{"formula": "one Zr atom on free-standing graphene with a divacancy", "xc": "HSE06+rVV10 on r²SCAN+rVV10 geometries", "remark": "not checked against measurements; leaving the opening costs more", "cross-layer diffusion barrier starting at the landing site [eV]": 2.41}
{"formula": "lone cesium adatom on suspended monolayer graphene with a single C vacancy whose 3 bordering atoms are all nitrogen substitutionals", "xc": "HSE06+rVV10 on r²SCAN+rVV10 geometries", "remark": "not checked against measurements; assumes that the spin changes freely", "cross-layer diffusion barrier starting at the landing site [eV]": 11.91}
{"formula": "one Cr adatom on free-standing monolayer 1H-MoS2 with a 21.8° pentagon/heptagon tilt grain boundary (Mo-Mo bonded)", "xc": "RPBE on r²SCAN+rVV10 geometries", "remark": "not checked against measurements; assumes that the spin changes freely; leaving the opening costs more", "cross-layer diffusion barrier starting at the landing site [eV]": 0.74}
{"formula": "one indium atom on an unsupported, defect-free monolayer of 1T-ZrS2", "xc": "rev-vdW-DF2 on r²SCAN+rVV10 geometries", "remark": "not checked against measurements; may not be converged", "cross-layer diffusion barrier starting at the landing site [eV]": 4.93}
{"formula": "single silver atom on free-standing graphene with a triple vacancy", "xc": "rev-vdW-DF2 on r²SCAN+rVV10 geometries", "remark": "not checked against measurements; a trap on the path costs more to leave; leaving the opening costs more", "cross-layer diffusion barrier starting at the landing site [eV]": 0.04}
{"formula": "one Ru atom on free-standing single-layer trigonal-prismatic (1H) MoS2 with one top-face S vacancy, at 4% biaxial tensile strain", "xc": "rev-vdW-DF2 on r²SCAN+rVV10 geometries", "remark": "not checked against measurements; from below, a trap on the path costs more to leave", "activation energy for passing through the sheet from above, starting from the landing site [eV]": 2.26, "bottom-to-top penetration barrier (Eb) from the as-landed adsorbed state [eV]": 0.63}
{"formula": "K single atom on divacancy-defective freestanding h-BN monolayer", "xc": "rev-vdW-DF2 on r²SCAN+rVV10 geometries", "remark": "not checked against measurements", "cross-layer diffusion barrier starting at the landing site [eV]": 4.64}
{"formula": "single Al atom on freestanding 1T-HfS2 monolayer with one S vacancy in the top S layer", "xc": "RPBE on r²SCAN+rVV10 geometries", "remark": "not checked against measurements", "activation energy for passing through the sheet from above, starting from the landing site [eV]": 2.24, "bottom-to-top penetration barrier (Eb) from the as-landed adsorbed state [eV]": 1.91}
{"formula": "one Bi atom on free-standing monolayer 1T-PtS2 with two S vacancies, one in each face and as close as they can be", "xc": "r²SCAN+rVV10", "remark": "not checked against measurements; the empty opening is metastable; leaving the opening costs more", "cross-layer diffusion barrier starting at the landing site [eV]": 2.17}
{"formula": "one Ga atom on free-standing graphene with a four-atom hole (one C and its three neighbours) whose 6 rim atoms each carry one H", "xc": "rev-vdW-DF2 on r²SCAN+rVV10 geometries", "remark": "not checked against measurements", "cross-layer diffusion barrier starting at the landing site [eV]": 1.58}
{"formula": "single K atom on freestanding 1T-SnS2 monolayer with one S vacancy in the top S layer", "xc": "RPBE on r²SCAN+rVV10 geometries", "remark": "not checked against measurements", "activation energy for passing through the sheet from above, starting from the landing site [eV]": 2.12, "bottom-to-top penetration barrier (Eb) from the as-landed adsorbed state [eV]": 2.40}
{"formula": "single Ti atom on free-standing monolayer 1H-MoSe2 with a V_MoSe6 vacancy complex (one Mo and its six Se neighbours missing)", "xc": "HSE06+rVV10 on r²SCAN+rVV10 geometries", "remark": "not checked against measurements; may not be converged; the empty opening is metastable; a trap on the path costs more to leave; leaving the opening costs more; this method shows no barrier at that structure", "cross-layer diffusion barrier starting at the landing site [eV]": -0.03}
{"formula": "Nb adatom on free-standing graphene with a 21.8° tilt grain boundary of pentagon-heptagon pairs", "xc": "RPBE on r²SCAN+rVV10 geometries", "remark": "not checked against measurements", "cross-layer diffusion barrier starting at the landing site [eV]": 3.70}
{"formula": "one In atom on free-standing pristine graphene", "xc": "RPBE on r²SCAN+rVV10 geometries", "remark": "not checked against measurements", "cross-layer diffusion barrier starting at the landing site [eV]": 11.73}
{"formula": "one tantalum atom on an unsupported, defect-free monolayer of 1H-NbS2", "xc": "r²SCAN+rVV10 on rev-vdW-DF2 geometries", "remark": "not checked against measurements; noisy, as this method makes the sheet falsely magnetic", "cross-layer diffusion barrier starting at the landing site [eV]": 2.29}
{"formula": "single Fe atom on freestanding 1T-TiS2 monolayer with one S vacancy in the top S layer", "xc": "rev-vdW-DF2 on r²SCAN+rVV10 geometries", "remark": "not checked against measurements", "activation energy for passing through the sheet from above, starting from the landing site [eV]": 1.30, "bottom-to-top penetration barrier (Eb) from the as-landed adsorbed state [eV]": 1.79}
{"formula": "lone nickel atom on a free-standing one-layer 1T-SnS2 membrane with two S vacancies, one in each face and as near each other as possible", "xc": "HSE06+rVV10 on r²SCAN+rVV10 geometries", "remark": "not checked against measurements", "cross-layer diffusion barrier starting at the landing site [eV]": 1.63}
{"formula": "single Cr atom on freestanding 1H-WSe2 monolayer with an Se divacancy formed by removing the top and bottom Se atoms of one column", "xc": "RPBE on r²SCAN+rVV10 geometries", "remark": "not checked against measurements; the top is a crossing of two electronic states; assumes that the spin changes freely", "cross-layer diffusion barrier starting at the landing site [eV]": 2.06}
{"formula": "Ta adatom on free-standing single-layer hexagonal BN with a four-atom vacancy (one N plus its three nearest neighbours) whose 6 rim atoms are singly H-terminated", "xc": "rev-vdW-DF2 on r²SCAN+rVV10 geometries", "remark": "not checked against measurements", "cross-layer diffusion barrier starting at the landing site [eV]": 0.71}
{"formula": "isolated Mn atom on defective free-standing ML GaS (one V_S, upper face)", "xc": "rev-vdW-DF2 on r²SCAN+rVV10 geometries", "remark": "not checked against measurements; a trap on the path costs more to leave; from below, a trap on the path costs more to leave; leaving the opening costs more", "activation energy for passing through the sheet from above, starting from the landing site [eV]": 1.71, "bottom-to-top penetration barrier (Eb) from the as-landed adsorbed state [eV]": 0.38}
{"formula": "one hafnium atom on an unsupported, defect-free monolayer of 1H-NbS2", "xc": "r²SCAN+rVV10 on rev-vdW-DF2 geometries", "remark": "not checked against measurements; noisy, as this method makes the sheet falsely magnetic", "cross-layer diffusion barrier starting at the landing site [eV]": 3.29}
{"formula": "one Re atom on free-standing monolayer h-BN with a single B vacancy", "xc": "RPBE on r²SCAN+rVV10 geometries", "remark": "not checked against measurements; leaving the opening costs more", "cross-layer diffusion barrier starting at the landing site [eV]": 1.31}
{"formula": "one In atom on free-standing monolayer 1H-MoTe2 with one Mo vacancy", "xc": "rev-vdW-DF2 on r²SCAN+rVV10 geometries", "remark": "not checked against measurements; a trap on the path costs more to leave; assumes that the spin changes freely; leaving the opening costs more", "cross-layer diffusion barrier starting at the landing site [eV]": 0.37}
{"formula": "one Au atom adsorbed on 4% biaxially tensile-strained free-standing pristine graphene", "xc": "HSE06+rVV10 on r²SCAN+rVV10 geometries", "remark": "not checked against measurements", "cross-layer diffusion barrier starting at the landing site [eV]": 9.43}
{"formula": "one nickel atom on an unsupported, defect-free monolayer of 1T-HfSe2", "xc": "RPBE on r²SCAN+rVV10 geometries", "remark": "not checked against measurements; may not be converged", "cross-layer diffusion barrier starting at the landing site [eV]": 1.68}
{"formula": "one Zn atom on a free-standing graphene membrane with a F-terminated nanopore made by removing one six-membered ring, with 6 rim atoms bearing one F each", "xc": "r²SCAN+rVV10", "remark": "not checked against measurements; a trap on the path costs more to leave", "cross-layer diffusion barrier starting at the landing site [eV]": 2.90}
{"formula": "W on free-standing graphene with an N_4 divacancy (N substituting rim carbons)", "xc": "rev-vdW-DF2 on r²SCAN+rVV10 geometries", "remark": "not checked against measurements; leaving the opening costs more", "cross-layer diffusion barrier starting at the landing site [eV]": 0.56}
{"formula": "one indium atom on an unsupported, defect-free monolayer of 1T-TiS2", "xc": "RPBE on r²SCAN+rVV10 geometries", "remark": "not checked against measurements; assumes that the spin changes freely", "cross-layer diffusion barrier starting at the landing site [eV]": 4.47}
{"formula": "Ir adatom on free-standing single-layer hexagonal BN with a four-atom vacancy (one N plus its three nearest neighbours) whose 6 rim atoms are singly H-terminated", "xc": "RPBE on r²SCAN+rVV10 geometries", "remark": "not checked against measurements", "cross-layer diffusion barrier starting at the landing site [eV]": 0.89}
{"formula": "single Mg atom on freestanding 1T-TiS2 monolayer with one S vacancy in the top S layer", "xc": "r²SCAN+rVV10", "remark": "not checked against measurements; a trap on the path costs more to leave; assumes that the spin changes freely", "activation energy for passing through the sheet from above, starting from the landing site [eV]": 1.60, "bottom-to-top penetration barrier (Eb) from the as-landed adsorbed state [eV]": 2.26}
{"formula": "one nickel atom on an unsupported, defect-free monolayer of 1T-PtS2", "xc": "HSE06+rVV10 on r²SCAN+rVV10 geometries", "remark": "not checked against measurements; may not be converged", "cross-layer diffusion barrier starting at the landing site [eV]": 1.87}
{"formula": "one copper atom on an unsupported, defect-free monolayer of 1T-PtS2", "xc": "r²SCAN+rVV10", "remark": "not checked against measurements", "cross-layer diffusion barrier starting at the landing site [eV]": 2.19}